ωB97M-V/SMD//B3LYP-D4 run on In-Sb bond oxidation in an aqueous medium with Br₂ as the oxidizing agent (InSb represented by an In(OH)₂(H₂O)-SbH₂ cluster), extra explicit H2O: 3, etchant: 1 mol/L, reaction type: multistep oxidation (remark: this method missed its lab check; no saddle was found, so a constrained structure stands in for it; includes the metal's uptake of water; the metal may hold too few waters) finished: electronic energy of the first transition state relative to the separated reactants (Sb-Br forms and Br-Br breaks) = -59.7 kJ/mol, TS2 electronic energy referenced to the free reactants (Sb-O bond-forming step) = -263.1 kJ/mol
ωB97M-V/SMD//B3LYP-D4 run on Si–O bond cleavage in SiH₂(GeH₃)-OH (a cluster model of SiGe) by HF₂⁻ in aqueous solution, extra explicit waters: 3, etchant: 1 M, mechanism: associative (remark: this method missed its lab check; no saddle was found, so a constrained structure stands in for it) finished: Eel(TS1, Si-F formation) − Eel(separated reactants) = -3.3 kJ/mol, electronic energy of the third saddle point (Si-O breaking) relative to the separated-reactant limit = -30.6 kJ/mol
ωB97M-V/SMD//B3LYP-D4 run on reaction of Si(SiH₃)F₂-H with H₃O⁺ in water that cleaves the Si-H bond by acid hydrolysis (cluster model of silicon), extra explicit waters: 3, etchant: 1 M, mechanism: associative (remark: this method missed its lab check; no saddle was found, so a constrained structure stands in for it; probably too high, as the hydronium must stay beside the bond) finished: Eel(TS1, Si-O formation) − Eel(separated reactants) = -3.0 kJ/mol
ωB97M-V/SMD//B3LYP-D4 run on aqueous cleavage of the Ge-O bond of Ge(GeH3)3-OGeH3 (a cluster model of germanium's native oxide) by HF with H3O⁺, microsolvated by 3 additional H2O, c(preassociated etchant) = 1 mol/L, associative path (remark: this method missed its lab check) finished: electronic energy ΔE of transition state 1 (hydrogen transfer and Ge–F bond formation) referenced to the free reactants = -57.6 kJ/mol, relative electronic energy of the adduct intermediate (separated reactants set to zero) = -65.2 kJ/mol, relative electronic energy of the product complex (separated reactants set to zero) = -70.6 kJ/mol